At the BEEF-vdW (VASP, free layers: 4, k points: 12, layers: 7) level, O* on strained Tc(0001) (ε = +9%) shows a O adsorption energy at 1/4 ML of -3.84 eV, a O adsorption energy from 1/4 to 1/2 ML of -3.41 eV and a O adsorption energy from 1/2 to 1 ML of -2.69 eV.

According to the mean of r²SCAN and BEEF-vdW, atomic oxygen on the Co–Co–Ni(111) surface strained by +1% has a O adsorption energy at 1/4 ML of -2.63 eV, a change in work function at 1/4 ML of 0.60 eV and an energy of swapping the top two layers under oxygen of 0.00 eV/atom.

According to the mean of r²SCAN and BEEF-vdW, O adsorbed on monolayer Pd on Au(111) under +2% strain has a O adsorption energy at 1/4 ML of -1.36 eV, a O adsorption energy from 1/4 to 1/2 ML of -1.08 eV, a O adsorption energy from 1/2 to 1 ML of 0.07 eV, a change in work function at 1/4 ML of 0.56 eV, a upright O vibration at 1/4 ML of 358 cm⁻¹ and an energy of swapping the top two layers under oxygen of 0.29 eV/atom.

At the r²SCAN (VASP, four layers) level, oxygen on Al(111) at +2% strain shows a O adsorption energy at 1/4 ML of -4.65 eV and a change in work function at 1/4 ML of -0.17 eV.

At the the mean of r²SCAN and BEEF-vdW level, atomic oxygen on an Al monolayer on Zn/Al(111) at a strain of -2% shows a O adsorption energy at 1/4 ML of -4.51 eV, a change in work function at 1/4 ML of 0.03 eV and an energy of swapping the top two layers under oxygen of 1.1 eV/atom.

At the the mean of r²SCAN and BEEF-vdW level, oxygen on a monolayer of Ir on Tc on Ir(111) at +2% strain shows a O adsorption energy at 1/4 ML of -1.68 eV, a upright O vibration at 1/4 ML of 472 cm⁻¹ and an energy of swapping the top two layers under oxygen of -0.43 eV/atom.

According to HSE06 (our DFT code, free layers: 3, k points: 16, layers: 6, vacuum ang: 18), O* on strained Ag(111) (ε = +6.5%) has a O adsorption energy at 1/4 ML of -0.15 eV and a change in work function at 1/4 ML of 1.22 eV.

At the the mean of r²SCAN and BEEF-vdW level, O* on strained Co(0001) (ε = +3%) shows a O adsorption energy at 1/4 ML of -2.72 eV, a O adsorption energy from 1/4 to 1/2 ML of -1.93 eV, a O adsorption energy from 1/2 to 1 ML of -1.11 eV, a change in work function at 1/4 ML of 0.60 eV, a upright O vibration at 1/4 ML of 470 cm⁻¹ and an energy of swapping the top two layers under oxygen of 0.00 eV/atom.

At the the mean of r²SCAN and BEEF-vdW level, atomic oxygen on a Pd monolayer on Pt/Pd(111) at a strain of -3% shows a O adsorption energy at 1/4 ML of -1.14 eV, a O adsorption energy from 1/4 to 1/2 ML of -0.34 eV and an energy of swapping the top two layers under oxygen of 0.083 eV/atom.

At the r²SCAN (VASP, four layers) level, oxygen on a monolayer of Rh on Pt(111) at +7% strain shows a O adsorption energy at 1/4 ML of -2.84 eV, a O adsorption energy from 1/4 to 1/2 ML of -2.27 eV and a O adsorption energy from 1/2 to 1 ML of -1.90 eV.

According to the mean of r²SCAN and BEEF-vdW, oxygen on a monolayer of Hf on Nb on Hf(0001) has a O adsorption energy at 1/4 ML of -6.44 eV, a O adsorption energy from 1/4 to 1/2 ML of -6.08 eV, a O adsorption energy from 1/2 to 1 ML of -5.47 eV, a upright O vibration at 1/4 ML of 452 cm⁻¹ and an energy of swapping the top two layers under oxygen of 0.56 eV/atom.

According to HSE06 (VASP, free layers: 2, k points: 12, layers: 4), atomic oxygen on an Al monolayer on Rh/Al(111) at a strain of +2% has a O adsorption energy at 1/4 ML of -4.28 eV and a change in work function at 1/4 ML of 0.30 eV.

According to r²SCAN (our DFT code, four layers), O* on strained Sc(0001) (ε = +3%) has a O adsorption energy at 1/4 ML of -6.93 eV.

At the r²SCAN (our DFT code, free layers: 2, k points: 12, layers: 4) level, O* on strained Mo(110) (ε = +2%) shows a O adsorption energy at 1/4 ML of -4.49 eV and a O adsorption energy from 1/4 to 1/2 ML of -4.22 eV.

According to the mean of r²SCAN and BEEF-vdW, O adsorbed on monolayer Ni on Cu(111) under +2% strain has a O adsorption energy at 1/4 ML of -2.70 eV and an energy of swapping the top two layers under oxygen of 0.36 eV/atom.

According to r²SCAN (our DFT code, free layers: 3, k points: 16, layers: 7), O* on Rh_ML/Ru/Rh(111) has a O adsorption energy at 1/4 ML of -1.92 eV and a O adsorption energy from 1/4 to 1/2 ML of -1.37 eV.